Relaxed structures from a DFT study of Al on Ti's site next to interstitial H in TiO2 (P42/mnm)

They can include metastable forms, forms that only their symmetry keeps from distorting, and reference structures, such as a clean host or a free molecule. Many lattices were held, and may come from another functional. Learned potentials proposed many of the starting structures, and made any amorphous part.

A supercell with the defect (1 Al, 1 H, 52 O and 25 Ti atoms), relaxed in r2SCAN:
79
Lattice="-9.1924 0 -2.9532 0 -4.5962 8.8595 -4.5962 9.1924 0" pbc="T T T"
O -5.494 0.898 -1.475
Ti -6.817 2.298 -1.479
O -8.289 3.712 -1.479
O -10.091 5.492 -1.478
Ti -11.501 6.929 -1.485
O -12.888 8.294 -1.466
Ti -4.568 -0.029 -0.054
Ti -9.171 -0.032 0.015
O -7.804 1.411 -0.005
O -3.2 1.403 -0.003
O -10.592 3.192 -0.004
O -6.004 3.205 0
Ti -4.66 4.622 0.019
Ti -9.14 4.66 -0.033
O -12.385 5.994 0.009
O -7.792 6.005 0.009
O -3.208 5.993 0.003
O -10.59 7.79 0
O -5.993 7.794 0.011
Ti -11.481 2.382 1.448
O -8.283 -0.89 1.479
O -3.704 -0.873 1.489
O -10.137 0.856 1.481
O -5.514 0.913 1.459
O -0.902 0.896 1.48
Ti -7.009 2.318 1.485
Ti -2.279 2.261 1.472
O -8.303 3.704 1.48
O -3.704 3.698 1.46
O -10.098 5.492 1.478
O -5.495 5.487 1.481
Ti -11.515 6.837 1.452
Ti -6.905 6.996 1.502
Ti -4.726 0.107 2.887
Ti -4.6 4.509 2.918
O -5.96 -1.393 2.972
O -1.403 -1.411 2.971
Ti -9.245 -0.041 2.954
O -7.8 1.397 2.952
O -3.209 1.406 2.954
O -10.601 3.183 2.957
O -5.991 3.183 2.955
Ti -9.249 4.597 2.967
O -12.381 6.005 2.955
O -7.808 6.003 2.956
Ti -2.267 -2.511 4.444
Ti -6.847 -2.22 4.445
O -8.284 -0.895 4.435
O -10.103 0.883 4.424
Ti -11.566 2.19 4.386
O -12.883 3.7 4.441
O -8.3 3.699 4.421
O -3.685 3.7 4.429
O -10.097 5.483 4.43
O -5.483 5.461 4.428
O -3.58 -0.794 4.499
H -2.808 -0.197 4.476
O -5.494 0.876 4.467
Ti -6.865 2.235 4.456
Ti -9.176 -4.511 5.893
O -7.774 -3.177 5.914
O -3.206 -3.204 5.91
O -10.601 -1.397 5.903
O -5.944 -1.377 5.897
O -1.387 -1.43 5.904
Ti -9.192 -0.015 5.919
Al -4.626 0.026 5.929
O -7.796 1.408 5.909
O -3.236 1.388 5.908
O -10.596 3.186 5.914
O -5.994 3.194 5.904
Ti -9.214 4.497 5.874
Ti -4.557 4.608 5.969
O -3.715 -0.873 7.346
O -0.877 -3.71 7.384
Ti -2.414 -2.182 7.38
O -5.497 0.895 7.355
Ti -6.803 2.27 7.386
O -8.294 3.697 7.384

A supercell with the defect (1 Al, 1 H, 52 O and 25 Ti atoms), relaxed in PBEsol:
79
Lattice="-9.1924 0 -2.9532 0 -4.5962 8.8595 -4.5962 9.1924 0" pbc="T T T"
O -5.495 0.898 -1.474
Ti -6.804 2.299 -1.477
O -8.289 3.714 -1.478
O -10.092 5.491 -1.479
Ti -11.5 6.919 -1.485
O -12.889 8.295 -1.466
Ti -4.575 -0.038 -0.061
Ti -9.161 -0.041 0.014
O -7.807 1.413 -0.005
O -3.199 1.403 -0.001
O -10.591 3.191 -0.007
O -6.006 3.205 0.001
Ti -4.666 4.624 0.039
Ti -9.123 4.668 -0.036
O -12.386 5.997 0.008
O -7.794 6.011 0.009
O -3.207 5.996 0.004
O -10.589 7.789 0.002
O -5.991 7.794 0.012
Ti -11.466 2.387 1.443
Ti -11.523 6.83 1.446
O -8.282 -0.885 1.481
O -3.704 -0.869 1.49
O -10.15 0.848 1.481
O -5.515 0.917 1.454
O -0.901 0.896 1.482
Ti -7.02 2.311 1.488
Ti -2.281 2.254 1.476
O -8.304 3.707 1.479
O -3.705 3.701 1.46
O -10.102 5.491 1.477
O -5.497 5.487 1.485
Ti -6.899 7.008 1.5
Ti -4.726 0.109 2.877
Ti -4.614 4.488 2.932
O -5.958 -1.394 2.973
O -1.4 -1.413 2.972
Ti -9.266 -0.052 2.955
O -7.804 1.399 2.952
O -3.21 1.41 2.954
O -10.598 3.181 2.958
O -5.993 3.182 2.955
Ti -9.255 4.607 2.964
O -12.382 6.009 2.957
O -7.81 6.005 2.952
Ti -2.277 -2.514 4.441
Ti -6.847 -2.212 4.437
O -8.285 -0.894 4.436
O -10.103 0.884 4.426
Ti -11.569 2.191 4.385
O -12.88 3.703 4.443
O -8.3 3.699 4.418
O -3.684 3.702 4.431
O -10.098 5.483 4.431
O -5.483 5.461 4.429
O -3.564 -0.787 4.491
H -2.783 -0.176 4.464
O -5.495 0.875 4.46
Ti -6.878 2.217 4.461
Ti -9.167 -4.495 5.895
O -7.775 -3.174 5.914
O -3.21 -3.2 5.91
O -10.599 -1.4 5.904
O -5.945 -1.38 5.898
O -1.385 -1.435 5.906
Ti -9.203 -0.027 5.92
Al -4.617 0.025 5.928
O -7.795 1.409 5.912
O -3.235 1.394 5.909
O -10.595 3.186 5.917
O -5.993 3.193 5.9
Ti -9.212 4.485 5.866
Ti -4.561 4.608 5.973
O -0.878 -3.713 7.384
Ti -2.428 -2.187 7.385
O -3.712 -0.874 7.353
O -5.496 0.897 7.361
Ti -6.788 2.271 7.384
O -8.292 3.701 7.382

A supercell with the defect (1 Al, 1 H, 52 O and 25 Ti atoms), relaxed in RPBE:
79
Lattice="-9.1924 0 -2.9532 0 -4.5962 8.8595 -4.5962 9.1924 0" pbc="T T T"
O -5.498 0.895 -1.475
Ti -6.797 2.298 -1.48
O -8.28 3.712 -1.479
O -10.099 5.491 -1.478
Ti -11.493 6.915 -1.484
O -12.884 8.295 -1.469
Ti -4.569 -0.043 -0.052
Ti -9.154 -0.046 0.008
O -7.812 1.413 -0.009
O -3.204 1.401 -0.003
O -10.583 3.194 -0.008
O -6 3.205 0.004
Ti -4.671 4.63 0.032
Ti -9.121 4.666 -0.035
O -12.395 5.995 0.006
O -7.795 6.012 0.01
O -3.215 5.993 0.007
O -10.583 7.788 0.003
O -5.982 7.797 0.01
O -5.521 0.917 1.45
Ti -11.459 2.381 1.443
Ti -11.53 6.831 1.449
O -8.272 -0.885 1.483
O -3.697 -0.867 1.494
O -10.147 0.856 1.481
O -0.908 0.894 1.485
Ti -7.023 2.309 1.486
Ti -2.281 2.26 1.473
O -8.3 3.706 1.481
O -3.698 3.7 1.455
O -10.109 5.488 1.474
O -5.504 5.489 1.487
Ti -6.891 7.01 1.503
Ti -4.731 0.12 2.885
Ti -4.604 4.485 2.929
O -7.82 6.007 2.948
O -5.947 -1.397 2.968
O -1.394 -1.414 2.979
Ti -9.271 -0.047 2.954
O -7.809 1.394 2.954
O -3.217 1.411 2.956
O -10.595 3.18 2.963
O -5.986 3.177 2.954
Ti -9.263 4.611 2.964
O -12.387 6.009 2.961
Ti -2.284 -2.522 4.442
Ti -6.84 -2.205 4.437
O -8.276 -0.891 4.435
O -10.11 0.884 4.426
Ti -11.58 2.189 4.384
O -12.878 3.703 4.444
O -8.29 3.7 4.415
O -3.677 3.703 4.433
O -10.103 5.484 4.435
O -5.488 5.46 4.426
O -3.568 -0.794 4.494
H -2.795 -0.19 4.465
O -5.5 0.873 4.471
Ti -6.883 2.225 4.458
Ti -9.17 -4.487 5.893
O -7.777 -3.171 5.913
O -3.22 -3.204 5.914
O -10.592 -1.401 5.903
O -5.93 -1.376 5.898
O -1.378 -1.439 5.902
Ti -9.194 -0.025 5.918
Al -4.618 0.026 5.927
O -7.806 1.412 5.913
O -3.247 1.391 5.904
O -10.592 3.184 5.911
O -5.99 3.198 5.899
Ti -9.212 4.482 5.87
Ti -4.562 4.608 5.97
O -3.708 -0.868 7.346
O -0.889 -3.706 7.383
Ti -2.426 -2.186 7.384
O -5.5 0.895 7.352
Ti -6.791 2.277 7.385
O -8.284 3.695 7.383
